Computed values

AgIr2F11 (space group I4/mcm) was studied in r2SCAN shifted to the HSE06 gap, where its static refractive index n(0) equals 2.53, its ε_inf equals 6.42, its birefringence in the long-wavelength limit equals 0.921, its double refraction for 589 nm light equals 2.160, its absorption threshold for vertical transitions at α = 1 μm⁻¹ equals 1.76 eV and its calculated absorption onset energy minus bandgap equals 0.00 eV.
Within r2SCAN shifted to the HSE06 gap, Ba2MoO5 (space group I4mm) is found to have a static refractive index n(0) of 1.94, an ε_inf of 3.77, a 589 nm refractive index of 1.99, a birefringence in the long-wavelength limit of 0.068, a double refraction for 589 nm light of 0.083 and an Abbe number Vd of 29.
Within r2SCAN+rVV10 shifted to the HSE06 gap, PuCu₂Ra₂Se₅ (space group C2/m) is found to have a static refractive index n(0) of 3.48, an ε_inf of 12.1, a 589 nm refractive index of 2.63, a birefringence in the long-wavelength limit of 1.063, a double refraction for 589 nm light of 0.360 and an absorption threshold for vertical transitions at α = 1 μm⁻¹ of 0.37 eV.
Within r2SCAN+U shifted to the HSE06 gap, AgMnO2 (space group C2/m) is found to have a static refractive index n(0) of 2.42, an ε_inf of 5.86, a 589 nm refractive index of 2.59, a birefringence in the long-wavelength limit of 0.307, a double refraction for 589 nm light of 0.348 and an absorption threshold for vertical transitions at α = 1 μm⁻¹ of 2.67 eV.
Within r2SCAN shifted to the HSE06 gap, AgYCaSe₂S (space group Cmcm) is found to have a static refractive index n(0) of 2.59, an ε_inf of 6.70, a 589 nm refractive index of 2.80, a birefringence in the long-wavelength limit of 0.057, a double refraction for 589 nm light of 0.079 and an absorption threshold for vertical transitions at α = 1 μm⁻¹ of 2.70 eV.
Within r2SCAN shifted to the HSE06 gap + SOC, Bi2ZnZrO6 (space group R3) is found to have a static refractive index n(0) of 2.34, an ε_inf of 5.46, a 589 nm refractive index of 2.44, a birefringence in the long-wavelength limit of 0.080, a double refraction for 589 nm light of 0.102 and an Abbe number Vd of 17.
Within r2SCAN+rVV10 shifted to the HSE06 gap, SnClF₃ (space group R3̄) is found to have a static refractive index n(0) of 1.58, an ε_inf of 2.48, a 589 nm refractive index of 1.60, a birefringence in the long-wavelength limit of 0.163, a double refraction for 589 nm light of 0.178 and an Abbe number Vd of 35.
Within r2SCAN shifted to the HSE06 gap, K2CeSi3O9 (space group P63/m) is found to have a static refractive index n(0) of 1.65, an ε_inf of 2.72, a 589 nm refractive index of 1.68, a birefringence in the long-wavelength limit of 0.033, a double refraction for 589 nm light of 0.039 and an Abbe number Vd of 32.
Within r2SCAN+U shifted to the HSE06 gap, PaCo₂CsO₆ (space group Cmcm) is found to have a static refractive index n(0) of 1.97, an ε_inf of 3.86, a 589 nm refractive index of 2.05, a birefringence in the long-wavelength limit of 0.256, a double refraction for 589 nm light of 0.314 and an Abbe number Vd of 15.
C10H10AgF6N4PS (space group P21212) was studied in r2SCAN+rVV10 shifted to the HSE06 gap, where its static refractive index n(0) equals 1.72, its ε_inf equals 2.95, its 589 nm refractive index equals 1.75, its birefringence in the long-wavelength limit equals 0.078, its double refraction for 589 nm light equals 0.081 and its Abbe number Vd equals 26.
UCa₃P₄ (space group P2/c) was studied in r2SCAN shifted to the HSE06 gap, where its static refractive index n(0) equals 3.26, its ε_inf equals 10.6, its 589 nm refractive index equals 4.02, its birefringence in the long-wavelength limit equals 0.258, its double refraction for 589 nm light equals 1.283 and its absorption threshold for vertical transitions at α = 1 μm⁻¹ equals 1.70 eV.
Ca3Si9B36C (space group R3m) was studied in r2SCAN shifted to the HSE06 gap, where its static refractive index n(0) equals 2.90, its ε_inf equals 8.43, its 589 nm refractive index equals 3.10, its birefringence in the long-wavelength limit equals 0.057, its double refraction for 589 nm light equals 0.081 and its absorption threshold for vertical transitions at α = 1 μm⁻¹ equals 3.02 eV.
V₃Zn₂O₈ (space group P1̄) was studied in r2SCAN+U shifted to the HSE06 gap, where its static refractive index n(0) equals 2.25, its ε_inf equals 5.04, its 589 nm refractive index equals 2.35, its birefringence in the long-wavelength limit equals 0.266, its double refraction for 589 nm light equals 0.312 and its absorption threshold for vertical transitions at α = 1 μm⁻¹ equals 2.67 eV.
Within r2SCAN shifted to the HSE06 gap, CuAg₂LiCl₄ (space group Pmn2₁) is found to have a static refractive index n(0) of 1.81, an ε_inf of 3.28, a 589 nm refractive index of 1.86, a birefringence in the long-wavelength limit of 0.032, a double refraction for 589 nm light of 0.039 and an Abbe number Vd of 18.
TcThBa₂O₆ (space group Fm3̄m) was studied in r2SCAN shifted to the HSE06 gap, where its static refractive index n(0) equals 2.13, its ε_inf equals 4.53, its 589 nm refractive index equals 2.20, its Abbe number Vd equals 21, its absorption threshold for vertical transitions at α = 1 μm⁻¹ equals 3.56 eV and its calculated absorption onset energy minus bandgap equals 0.90 eV.
NpBaK₂F₈ (space group I4̄m2) was studied in r2SCAN shifted to the HSE06 gap, where its static refractive index n(0) equals 1.48, its ε_inf equals 2.19, its 589 nm refractive index equals 1.49, its birefringence in the long-wavelength limit equals 0.005, its double refraction for 589 nm light equals 0.005 and its Abbe number Vd equals 85.
Re₂SCl₁₂ (space group P2₁/m) was studied in r2SCAN+rVV10 shifted to the HSE06 gap, where its static refractive index n(0) equals 2.15, its ε_inf equals 4.61, its 589 nm refractive index equals 2.29, its birefringence in the long-wavelength limit equals 0.179, its double refraction for 589 nm light equals 0.275 and its absorption threshold for vertical transitions at α = 1 μm⁻¹ equals 2.63 eV.
Within r2SCAN+rVV10 shifted to the HSE06 gap, C₁₀H₁₀Br₂Cu₂N₂ (space group P1̄) is found to have a static refractive index n(0) of 2.02, an ε_inf of 4.09, a 589 nm refractive index of 2.31, a birefringence in the long-wavelength limit of 0.432, a double refraction for 589 nm light of 0.879 and an absorption threshold for vertical transitions at α = 1 μm⁻¹ of 2.14 eV.
Cs₂S₂ (space group Immm) was studied in r2SCAN+rVV10 shifted to the HSE06 gap, where its static refractive index n(0) equals 1.80, its ε_inf equals 3.23, its 589 nm refractive index equals 1.85, its birefringence in the long-wavelength limit equals 0.171, its double refraction for 589 nm light equals 0.195 and its Abbe number Vd equals 18.
Within r2SCAN+rVV10 shifted to the HSE06 gap, C₁₈H₁₄N₄O₂S (space group P1̄) is found to have a static refractive index n(0) of 1.90, an ε_inf of 3.62, a 589 nm refractive index of 2.06, a birefringence in the long-wavelength limit of 0.358, a double refraction for 589 nm light of 0.578 and an absorption threshold for vertical transitions at α = 1 μm⁻¹ of 2.29 eV.
Within r2SCAN+rVV10 shifted to the HSE06 gap, HgLi₂SiTe₄ (space group I4̄2m) is found to have a static refractive index n(0) of 2.75, an ε_inf of 7.56, a 589 nm refractive index of 3.29, a birefringence in the long-wavelength limit of 0.141, a double refraction for 589 nm light of 0.339 and an absorption threshold for vertical transitions at α = 1 μm⁻¹ of 1.70 eV.
BiLi₃S₃ (space group R3̄) was studied in r2SCAN shifted to the HSE06 gap + SOC, where its static refractive index n(0) equals 2.63, its ε_inf equals 6.91, its 589 nm refractive index equals 3.02, its birefringence in the long-wavelength limit equals 0.044, its double refraction for 589 nm light equals 0.017 and its absorption threshold for vertical transitions at α = 1 μm⁻¹ equals 2.39 eV.
Within r2SCAN shifted to the HSE06 gap + SOC, BiNa₃Cl₆ (space group C2) is found to have a static refractive index n(0) of 1.82, an ε_inf of 3.32, a 589 nm refractive index of 1.89, a birefringence in the long-wavelength limit of 0.032, a double refraction for 589 nm light of 0.035 and an Abbe number Vd of 16.
In the lab, CaTiO3 (Pnma) shows a refractive index of 2.4 (single crystal, at 589 nm) and an electronic permittivity of 6 (300 K). Within r2SCAN shifted to the HSE06 gap, cubic CaTiO3 (space group Pm-3m) is found to have a static refractive index n(0) of 2.21, an ε_inf of 4.90, a 589 nm refractive index of 2.30, an Abbe number Vd of 20, an absorption threshold for vertical transitions at α = 1 μm⁻¹ of 3.93 eV and a calculated absorption onset energy minus bandgap of 0.52 eV.